Task: estimate the MACE-MPA-0 (machine-learned potential) result for a neutral O vacancy in HfO2 in P42/nmc (24-atom cell, O-rich).
Answer: E_form 5.76 eV

Q: What does PBEsol give for a neutral Mo vacancy (site 1 of 2) in MoN in P63/mmc (32-atom cell, N-rich) (remark: doubtful)?
A: The E_form is 0.20 eV.

Task: estimate the PET-OMat-S+D3(BJ) (machine-learned potential) result for a neutral hydrogen interstitial in ordered Ge1.5Sn1.5N4 in No. 5 (28-atom host supercell, chemical potentials taken from the elemental phases).
Answer: E_form -0.25 eV

Task: estimate the PBEsol result for a neutral aluminum vacancy defect in Li2GaAlO4 in No. 12 (32-atom host supercell, chemical potentials taken from the elemental phases).
Answer: E_form 11.85 eV

Task: estimate the PBEsol result for a neutral carbon vacancy defect in rock salt tantalum(IV) carbide (32-atom host supercell, Ta-rich regime) (remark: doubtful).
Answer: E_form -0.85 eV

Q: What does PET-OMAD-S (machine-learned potential) give for a neutral zirconium vacancy defect in Hf2ZrSe3Te3 in No. 156 (36-atom host supercell, chemical potentials taken from the elemental phases) (remark: doubtful: it includes the strain energy of another functional's geometry)?
A: The E_form is 4.84 eV.

Q: What does MACE-MPA-0 (machine-learned potential) give for a neutral selenium vacancy defect in PbCdSSe in No. 160 (28-atom host supercell, chemical potentials taken from the elemental phases) (remark: doubtful: it includes the strain energy of another functional's geometry)?
A: The E_form is 1.48 eV.

Task: estimate the PBE result for a neutral molybdenum-on-tellurium antisite defect (site 3 of 4) in ordered W0.25Mo0.75Te2 in No. 25 (24-atom host supercell, chemical potentials taken from the elemental phases) (remark: doubtful: it includes the strain energy of another functional's geometry).
Answer: E_form 4.03 eV